{"formula": "reaction HfHCp(NH)* → HfCp(NH)* + H* on Hf/N-terminated HfN(100)", "xc": "optB88-vdW//rev-vdW-DF2", "remark": "this method puts whole depositions too far uphill", "reaction energy E_rxn, non-interacting separate adsorbates [eV]": 0.69}
{"formula": "NH₂N* → NHN* + H* on Ir(100)", "xc": "rev-vdW-DF2", "remark": "not checked against measurements", "reaction energy E_rxn, non-interacting separate adsorbates [eV]": -0.63}
{"formula": "glassy GeS₂", "case": "reaction S-S + H2 → S-H + H-S of one molecule with one S-S bond, at one 2.05 Å bond picked for a low transition state and as typical, with the attacked S bonded to 1 S and 1 Ge, and the leaving S to 1 S and 1 Ge at an angle of 100° to the bond", "xc": "PBE0-D3(BJ) on r2SCAN+rVV10 geometries", "remark": "the same calculation in r2SCAN+rVV10 missed its lab check on reaction energies; a learned potential made the glass; includes a lasting rearrangement of the glass", "reaction energy relative to the gas-phase molecule and the pristine glass (negative = exothermic) [eV]": -0.59}
{"formula": "otherwise H-covered Ge(110)", "case": "reaction SiH2CH3* + H* → SiH2* + CH4(g) (elimination from an adsorbed fragment; the group's CH3 leaves with the other site's H) at two bonded surface atoms (Ge-SiH2CH3 and Ge-H), 1.36 nm² cell", "xc": "RPBE//r2SCAN+rVV10", "remark": "not checked against measurements", "ΔE_rxn (separated products, best site found) [eV]": 0.97}
{"formula": "hydroxylated α-Al2O3(0001), with 15.3 bridging OH per nm²", "case": "reaction O-H* + O-GaMe2* → (O)2GaMe* + CH4 (later ligand exchange; following O-H* + GaMe3 → O-GaMe2* + CH4; the grafted Ga is bonded to one O and one OH of the surface), 1.37 nm² cell", "xc": "r2SCAN+rVV10", "remark": "not checked against measurements", "ΔE_rxn (separated products, best site found) [eV]": -0.85}
{"formula": "on Rh(100), the step Rh(cyclo-CH₂CH₂CHCHCH₂CHCHCH)(a) → Rh(a) + cyclo-CH₂CH₂CHCHCH₂CHCHCH(a)", "xc": "RPBE//rev-vdW-DF2", "remark": "this method puts whole depositions too far uphill", "reaction energy E_rxn, non-interacting separate adsorbates [eV]": -0.02}
{"formula": "Si₀.₅Ge₀.₅(100)-2×1 with one Cl saturating the dangling bond of each dimer atom", "case": "etch step (*Ge)GeCl3 → *GeCl + GeCl2(g) (GeCl2 leaving; once the site has reacted with 2 HCl), at the Ge that starts bonded to Cl at 2.15, Cl at 2.15, Cl at 2.16 and Ge at 2.49 Å, whose 2.15 Å bond breaks, whose 2.49 Å bond breaks, 1.22 nm² cell", "xc": "RPBE//r2SCAN+rVV10", "remark": "r2SCAN+rVV10 missed its lab check on desorption; includes the strain of a crowded layer; may include the relief of strain in an etched pit; one random arrangement of the alloy", "reaction energy to separated products [eV]": -1.03, "E_des of the gaseous product [eV]": -0.32}
{"formula": "hydrogen-terminated silicon (110) with one Si-H bond per top-layer atom", "case": "etch step (*Si)(*SiH)2Si• + IF5(g) → (*Si)(*SiH)2SiF + IF4(g) (the dangling bond taking F from IF5), 1.25 nm² cell", "xc": "rev-vdW-DF2//r2SCAN+rVV10", "remark": "not checked against measurements; a state is metallic, and so sensitive to the k-mesh", "E(adsorbed products) − E(separated reactants) [eV]": -2.66, "E_des of the gaseous product [eV]": 0.75}
{"formula": "CH₃OH* dissociation into CH₃* and OH* on Mo(321) with 2.7 preadsorbed CH₂CHCH₂ per nm²", "case": "1.11 nm² cell", "xc": "RPBE//rev-vdW-DF2", "remark": "not checked against measurements", "reaction energy E_rxn, non-interacting separate adsorbates [eV]": -1.48}
{"formula": "reaction Ni(Me-amd)* → Ni(CH3NC(CH3)NCH2)* + H* on Al-terminated NiAl(100)", "case": "Me-amd: N,N'-dimethylacetamidinate", "xc": "r2SCAN+rVV10//rev-vdW-DF2", "remark": "this method puts whole depositions too far uphill", "reaction energy E_rxn, non-interacting separate adsorbates [eV]": -0.19}
{"formula": "reaction Ru(tmm)(CO)2* → Ru(tmm)(CO)* + CO* on Al/Ru-terminated RuAl(110)", "case": "tmm: trimethylenemethane", "xc": "rev-vdW-DF2", "remark": "this method puts whole depositions too far uphill", "reaction energy E_rxn, non-interacting separate adsorbates [eV]": -0.28}
{"formula": "reaction of adsorbed Al(N(CH₃)₂)3 with adsorbed CuI to Al(N(CH₃)₂)3I* + Cu* on η2 phase CuAl(001), Al/Cu-terminated, axes b < c < a", "xc": "r2SCAN+rVV10//rev-vdW-DF2", "remark": "this method puts whole depositions too far uphill", "reaction energy E_rxn, non-interacting separate adsorbates [eV]": 0.41}
{"formula": "pristine GaSb(110)", "case": "etch step *SbH2 + *SbH → *Sb + SbH3(g) (SbH3 forming from SbH2 and a neighbouring SbH; once the site has reacted with 3 HBr), 1.58 nm² cell", "xc": "RPBE//r2SCAN+rVV10", "remark": "not checked against measurements; other bonds change too; the initial surface may have a lower form", "reaction energy to separated products [eV]": 0.67, "reaction energy (to the separated products, at the best site found) [eV]": -0.12, "reaction energy to the pre-desorption adsorbed state [eV]": 0.83}
{"formula": "SiCO glass without hydrogen (carbon content 9 at.%, represented by Si₄₂C₁₀O₆₄)", "case": "reaction Si-C + HCl → Si-Cl + H-C of one molecule with one Si-C bond, at one 1.88 Å bond picked for a low transition state, with the attacked Si bonded to 2 O and 2 C, and the leaving C to 4 Si at angles of 87°, 109° and 139° to the bond", "xc": "PBE0-D3(BJ) on r2SCAN+rVV10 geometries", "remark": "the same calculation in r2SCAN+rVV10 missed its lab check on reaction energies; the glass is a bond-switching model", "reaction energy relative to the gas-phase molecule and the pristine glass (negative = exothermic) [eV]": 0.85}
{"formula": "reaction SiCH3* + H* → CH4* + Si* on Si/Ti-terminated Ti5Si3(0001)", "xc": "rev-vdW-DF2", "remark": "not checked against measurements; the program warned about an electronic state", "reaction energy E_rxn, non-interacting separate adsorbates [eV]": 1.30}
{"formula": "splitting of surface-bound SiBrI into surface-bound SiI and one bromine adatom on the molybdenum/silicon-terminated (110) face of tetragonal MoSi₂", "xc": "RPBE//rev-vdW-DF2", "remark": "not checked against measurements", "reaction energy E_rxn, non-interacting separate adsorbates [eV]": -0.21}
{"formula": "hydrogenated amorphous carbon with 36 atomic percent hydrogen (simulated as C₉₆H₅₄)", "case": "reaction C=C + HBr → C(Br)-CH of one molecule with one C=C bond, mean over 3 typical bonds", "xc": "r2SCAN+rVV10", "remark": "this method missed its lab check on reaction energies; the glass is a bond-switching model; many such bonds gave no path", "reaction energy relative to the gas-phase molecule and the pristine glass (negative = exothermic) [eV]": 1.23}
{"formula": "AlN(10-10) (clean surface)", "case": "reaction SiH2Cl2(g) → SiH2Cl* + Cl* (dissociative adsorption; SiH2Cl goes to the N atom and Cl to the Al atom) at two bonded surface atoms (bare Al and bare N), 1.23 nm² cell", "xc": "rev-vdW-DF2//r2SCAN+rVV10", "remark": "not checked against measurements; the path is probably at a poor site", "reaction energy ΔE (separated reactants → product) [eV]": -3.34}
{"formula": "SiH₃CH₃* → CH₃* + SiH₃* on Ni-precovered, Si-terminated NiSi₂(111) (15.6 Ni/nm²)", "case": "1.15 nm² cell", "xc": "r2SCAN+rVV10//rev-vdW-DF2", "remark": "not checked against measurements", "reaction energy E_rxn, non-interacting separate adsorbates [eV]": 0.14}
{"formula": "β-phase Si₃N₄ (0001) surface functionalized with NH₂ at 6.0 groups/nm² and NH at 6.0 groups/nm²", "case": "etch step (*N)2HfF2 + HF(g) → (*N)HfF3 + *NH (HF breaking the Hf-N back bond; once the site has reacted with 1 HF; Hf in place of the reacting Si atom; the site also has a dative bond to *NH; the site also has a dative bond to *NH2), 1.50 nm² cell", "xc": "HSE06-D3(BJ)//r2SCAN+rVV10", "remark": "not checked against measurements; other bonds change too", "reaction energy from separated reactants to product at the most favorable site found [eV]": -1.35}
{"formula": "reaction Si2H6* → 2 SiH3* on Ni/Si-terminated NiSi(111) precovered with 1.9 Me-amd per nm²", "case": "1.54 nm² cell, Me-amd: N,N'-dimethylacetamidinate", "xc": "RPBE//rev-vdW-DF2", "remark": "not checked against measurements; an adsorbed state may be short-lived; the layer rearranges into a higher form than its reference, and a lower one may exist; the search may have missed a lower arrangement of the layer", "reaction energy E_rxn, non-interacting separate adsorbates [eV]": -2.58}
{"formula": "cyclo[CH(SiI₂)CHCHCHCH]* → cyclo[CH(SiI)CHCHCHCH]* + I* over Si-terminated HfSi(210) in the b < c < a axis setting", "xc": "optB88-vdW//rev-vdW-DF2", "remark": "not checked against measurements", "reaction energy E_rxn, non-interacting separate adsorbates [eV]": -0.20}
{"formula": "m-HfO₂(-111), clean surface", "case": "etch step *HfCl + HCl(g) → *HfCl-Cl + H (on 1 O), where Cl is shared with Hf (HCl splitting its H-Cl bond; once the site has reacted with 1 HCl), 1.31 nm² cell", "xc": "r2SCAN+rVV10", "remark": "not checked against measurements; other bonds change too; the product isn't quite the equation's", "reaction energy relative to the separated reactants [eV]": -1.05}
{"formula": "non-crystalline SiBCN with 8 atom % H (represented by Si₂₈B₂₄N₅₄C₈H₁₀)", "case": "reaction B-C + HBr → B-Br + H-C of one molecule with one B-C bond, at one 1.57 Å bond picked as typical, with the attacked B bonded to 2 N and 1 C, and the leaving C to 2 B and 2 Si at angles of 108°, 113° and 114° to the bond", "xc": "rev-vdW-DF2 on r2SCAN+rVV10 geometries", "remark": "the same calculation in r2SCAN+rVV10 missed its lab check on reaction energies; the glass is a bond-switching model; this glass's gap and easiest reactions may be those of defects", "reaction energy relative to the gas-phase molecule and the pristine glass (negative = exothermic) [eV]": 1.80}
{"formula": "hydroxylated α-cristobalite SiO₂(101) with 4.9 single silanols per nm²", "case": "reaction O-Mg(C5H5)* + O3 → O-Mg(C5H5O3)* (oxidant's insertion; following O-H* + MgCp2 → O-Mg(C5H5)* + CpH; the grafted Mg is bonded to one O and one OH of the surface), 1.63 nm² cell", "xc": "rev-vdW-DF2//r2SCAN+rVV10", "remark": "not checked against measurements; other bonds change too", "reaction energy from separated reactants to product [eV]": -2.93}
{"formula": "C–C bond cleavage (C2* → 2 C*) on the Al-terminated (10-11) surface of Ni₂Al₃", "xc": "rev-vdW-DF2", "remark": "not checked against measurements", "reaction energy E_rxn, non-interacting separate adsorbates [eV]": -1.31}
{"formula": "Al(CH₃)₃Br* → Al(CH₃)₂Br* + CH₃* on aluminum-terminated D0₂₃-phase ZrAl₃(110)", "xc": "rev-vdW-DF2", "remark": "this method puts whole depositions too far uphill", "reaction energy E_rxn, non-interacting separate adsorbates [eV]": -0.67}
{"formula": "Langmuir–Hinshelwood step N₂H₄* + O* → NH₂NH* + OH* on the (10-15) surface of Ru precovered with 8.9 O per nm²", "case": "1.35 nm² cell", "xc": "RPBE//rev-vdW-DF2", "remark": "not checked against measurements; the layer rearranges into a higher form than its reference, and a lower one may exist; the search may have missed a lower arrangement of the layer", "reaction energy E_rxn, non-interacting separate adsorbates [eV]": -0.15}
{"formula": "porous low-k organosilicate glass (SiCOH) with two methyl groups per three Si atoms (simulated as Si₂₇C₁₈O₄₅H₅₄)", "case": "reaction Si-CH3 + H2S → Si-SH + CH4 of one molecule with one Si-CH3 bond, at one 1.84 Å bond picked as typical, with the attacked Si bonded to O at 1.62, O at 1.62, O at 1.64 and C at 1.84 Å, and the leaving C to H at 1.09, H at 1.09, H at 1.09 and Si at 1.84 Å at angles of 111°, 111° and 111° to the bond", "xc": "r2SCAN on r2SCAN+rVV10 geometries", "remark": "the same calculation in r2SCAN+rVV10 missed its lab check on reaction energies; the glass is a bond-switching model", "energy of reaction (referenced to the free gas and pristine glass, with the byproduct desorbed to the gas phase, negative when favorable) [eV]": -0.60}
{"formula": "SiHCl₃(ads) → SiHCl₂(ads) + Cl(ads) on TaSi₂(10-12) (Si termination, Si precoverage 11.8 nm⁻²)", "case": "1.53 nm² cell", "xc": "optB88-vdW//rev-vdW-DF2", "remark": "not checked against measurements", "reaction energy E_rxn, non-interacting separate adsorbates [eV]": -1.04}
{"formula": "adsorbed AlH(CH₃)I splitting into adsorbed AlHI and CH₃ on θ-CuAl₂(101) (Al/Cu-terminated)", "xc": "rev-vdW-DF2", "remark": "this method puts whole depositions too far uphill", "reaction energy E_rxn, non-interacting separate adsorbates [eV]": 0.25}
{"formula": "surface reaction SiH₂I₂* → SiH₂I* + I* on silicon-terminated NbSi₂(10-12) precovered with 3.9 N(CH₃)₂/nm²", "case": "1.53 nm² cell", "xc": "RPBE//rev-vdW-DF2", "remark": "not checked against measurements; an adsorbed state may be short-lived; it may split as it lands; the layer rearranges into a higher form than its reference, and a lower one may exist", "reaction energy E_rxn, non-interacting separate adsorbates [eV]": 0.24}